First-principles data

[r²SCAN + T-matrix and Boltzmann transport] β-N4Si3 (space group P63/m, #176), As substitutional on N (As_N), N(6h) site, charge state 0, As displaced off-site on relaxation, defect density 1e20 cm⁻³, isotropic average (remark: this method missed its lab check; may not be converged in the phonon mesh; this method makes the pure crystal's conductivity far too high): lattice thermal conductivity κL at 300 K for a boundary mean free path of 20 nm = 17.3 W/(m·K), lattice thermal conductivity κL at 300 K for a boundary mean free path of 100 nm = 30.9 W/(m·K), lattice thermal conductivity κL at 300 K for a boundary mean free path of 1000 nm = 47.3 W/(m·K)
[HSE06 (partly with r²SCAN force constants) + T-matrix and Boltzmann transport] 3C-CSi (space group F-43m, #216), W substitutional on C (W_C), charge state +4, W relaxed off-center, resembling an interstitial–vacancy pair, free-carrier scattering neglected (remark: the same calculation in r2SCAN missed its lab check on dopants that give free carriers; the defect's scattering is probably a little low; may not be converged in the phonon mesh): lattice thermal conductivity κL (300 K, 1e17 defects/cm³) = 533 W/(m·K), phonon heat conductivity for 1 × 10¹⁸ defects per cubic centimetre at 300 K = 480 W/(m·K), lattice thermal conductivity at 300 K for a defect concentration of 1 × 10¹⁹ cm⁻³ = 297 W/(m·K), lattice contribution to the thermal conductivity at 300 K with 1 × 10²⁰ defects per cm³ = 101 W/(m·K)
[PBEsol (partly with r²SCAN force constants) + T-matrix and Boltzmann transport] α-Al2O3, P substitutional on Al (P_Al), with 1 × 10²⁰ cm⁻³ of charge-neutral defects (remark: the same calculation in r2SCAN missed its lab check): phonon thermal conductivity normal to the c-axis at 300 K = 29.1 W/(m·K), κph(300 K) along c = 28.3 W/(m·K)
[PBEsol (partly with r²SCAN force constants) + T-matrix and Boltzmann transport] C (space group Fd-3m, #227), substitutional Ga dopant (Ga_C), net charge -1 per defect, number density 1 x 10^20/cm^3, scattering by free charge carriers excluded (remark: the same calculation in r2SCAN missed its lab check on dopants that give free carriers): lattice thermal conductivity κL at 300 K for a boundary mean free path of 20 nm = 64.2 W/(m·K), lattice thermal conductivity κL at 300 K for a boundary mean free path of 100 nm = 172 W/(m·K), lattice thermal conductivity κL at 300 K for a boundary mean free path of 1000 nm = 321 W/(m·K)
[r²SCAN + T-matrix and Boltzmann transport] wurtzite AlN, interstitial O (O_i), defect charge q = 0, n_def = 1 × 10^20 cm^-3, orientation-averaged (remark: this method missed its lab check): lattice thermal conductivity at 300 K with defect scattering from force-constant changes only (defect mass neglected) = 219 W/(m·K)
[PBEsol (partly with r²SCAN force constants) + T-matrix and Boltzmann transport] zinc-blende InP (space group F-43m), La on In's site, neutral, 1e20 defects/cm³ (remark: the same calculation in r2SCAN missed its lab check; from a small supercell, whose images affect the defect strongly): lattice thermal conductivity κL at 300 K for a boundary mean free path of 20 nm = 3.38 W/(m·K), lattice thermal conductivity κL at 300 K for a boundary mean free path of 100 nm = 6.56 W/(m·K), lattice thermal conductivity κL at 300 K for a boundary mean free path of 1000 nm = 10.6 W/(m·K)
[PBEsol (partly with r²SCAN force constants) + T-matrix and Boltzmann transport] c-AsB, C substitutional on B (C_B), charge-neutral paramagnetic centers with 1 unpaired electron, N_def = 1×10^20 cm^-3 (remark: the same calculation in r2SCAN missed its lab check; leaves out scattering by the defect's spin or reorientation; rough, as its electronic state depends on the k-points; sensitive to a small gap between the defect's levels): lattice thermal conductivity κL at 300 K for a boundary mean free path of 20 nm = 21.0 W/(m·K), lattice thermal conductivity κL at 300 K for a boundary mean free path of 100 nm = 66.8 W/(m·K), lattice thermal conductivity κL at 300 K for a boundary mean free path of 1000 nm = 157 W/(m·K)
[HSE06 (partly with r²SCAN force constants) + T-matrix and Boltzmann transport] zinc-blende AsGa (space group F-43m, #216), Pt substitutional on Ga (Pt_Ga), defect charge -1, carrier-phonon scattering not included (remark: the same calculation in r2SCAN missed its lab check on dopants that give free carriers; the defect's scattering is probably a little low; rough, as its electronic state depends on the k-points; the force constants are rough): lattice thermal conductivity κL (300 K, 1e17 defects/cm³) = 46.0 W/(m·K), phonon heat conductivity for 1 × 10¹⁸ defects per cubic centimetre at 300 K = 44.6 W/(m·K), lattice thermal conductivity at 300 K for a defect concentration of 1 × 10¹⁹ cm⁻³ = 36.6 W/(m·K), lattice contribution to the thermal conductivity at 300 K with 1 × 10²⁰ defects per cm³ = 19.5 W/(m·K), κL at 300 K with 1 × 10²¹ defects/cm³ = 7.08 W/(m·K)
[r²SCAN + T-matrix and Boltzmann transport] diamond cubic Si, substitutional Ga dopant (Ga_Si), defect charge -1, carrier-phonon scattering not included (remark: this method missed its lab check on dopants that give free carriers): lattice thermal conductivity κL (300 K, 1e17 defects/cm³) = 165 W/(m·K), phonon heat conductivity for 1 × 10¹⁸ defects per cubic centimetre at 300 K = 162 W/(m·K), lattice thermal conductivity at 300 K for a defect concentration of 1 × 10¹⁹ cm⁻³ = 145 W/(m·K), lattice contribution to the thermal conductivity at 300 K with 1 × 10²⁰ defects per cm³ = 96.8 W/(m·K), κL at 300 K with 1 × 10²¹ defects/cm³ = 42.1 W/(m·K)
[r²SCAN + T-matrix and Boltzmann transport] zinc-blende Ge0.5Si0.5, C substitutional on Ge (C_Ge), ordered host, 1×10²⁰ defects per cm³ in charge state 0 (remark: this method missed its lab check; the real, disordered material conducts heat much less well): lattice thermal conductivity κL at 300 K for a boundary mean free path of 20 nm = 7.80 W/(m·K), lattice thermal conductivity κL at 300 K for a boundary mean free path of 100 nm = 17.4 W/(m·K), lattice thermal conductivity κL at 300 K for a boundary mean free path of 1000 nm = 39.3 W/(m·K)
[PBEsol (partly with r²SCAN force constants) + T-matrix and Boltzmann transport] cubic BN, P substitutional on B (P_B), net charge +2 per defect, number density 1 x 10^20/cm^3, scattering by free charge carriers excluded (remark: the same calculation in r2SCAN missed its lab check on dopants that give free carriers): phonon thermal conductivity at 300 K with the defect's mass mismatch but unchanged force constants = 517 W/(m·K)
[r²SCAN + Boltzmann transport (3- and 4-phonon scattering)] Ge-I (remark: only informally compared with measurements): lattice thermal conductivity κ_pure at 300 K (no phonon-isotope scattering) = 68.2 W/(m·K)
[r²SCAN + T-matrix and Boltzmann transport] wurtzite OZn (space group P63mc, #186), Ta substitutional on Zn (Ta_Zn), net charge +3 per defect, number density 1 x 10^20/cm^3, scattering by free charge carriers excluded (remark: this method missed its lab check on dopants that give free carriers; the defect's scattering is probably a little low): phonon thermal conductivity normal to the c-axis at 300 K = 19.3 W/(m·K), κph(300 K) along c = 19.0 W/(m·K)
[r²SCAN + T-matrix and Boltzmann transport] ZnInGaO4 (space group R3m), vacancy on O's site, ordered model, (1 Ga + 3 Zn)-coordinated O site, charge +2, no free-carrier scattering, averaged over directions (remark: this method missed its lab check on dopants that give free carriers; the defect's scattering is probably a little low; the real, disordered material conducts heat much less well; a lower structure may have been missed; this charge state may not be the stable one): lattice thermal conductivity κL (300 K, 1e17 defects/cm³) = 24.7 W/(m·K), phonon heat conductivity for 1 × 10¹⁸ defects per cubic centimetre at 300 K = 24.6 W/(m·K), lattice thermal conductivity at 300 K for a defect concentration of 1 × 10¹⁹ cm⁻³ = 23.5 W/(m·K), lattice contribution to the thermal conductivity at 300 K with 1 × 10²⁰ defects per cm³ = 18.4 W/(m·K), κL at 300 K with 1 × 10²¹ defects/cm³ = 9.96 W/(m·K)
[r²SCAN + T-matrix and Boltzmann transport] monoclinic HfO2 (space group P21/c), Nb on Hf's site, charge +1, no free-carrier scattering, averaged over directions (remark: this method missed its lab check on dopants that give free carriers; the defect's scattering is probably a little low; the host's anharmonic force constants fit less well than usual): lattice thermal conductivity κL (300 K, 1e17 defects/cm³) = 13.0 W/(m·K), phonon heat conductivity for 1 × 10¹⁸ defects per cubic centimetre at 300 K = 13.0 W/(m·K), lattice thermal conductivity at 300 K for a defect concentration of 1 × 10¹⁹ cm⁻³ = 13.0 W/(m·K), lattice contribution to the thermal conductivity at 300 K with 1 × 10²⁰ defects per cm³ = 12.4 W/(m·K), κL at 300 K with 1 × 10²¹ defects/cm³ = 9.60 W/(m·K)
[r²SCAN + T-matrix and Boltzmann transport] bixbyite In2O3 (space group Ia-3), Zn on In's site, C2-symmetric In site, charge -1, no free-carrier scattering, 1e20 defects/cm³ (remark: this method missed its lab check on dopants that give free carriers; the defect's scattering is probably a little low): lattice thermal conductivity κL at 300 K including only the force-constant perturbation of the defect = 12.3 W/(m·K)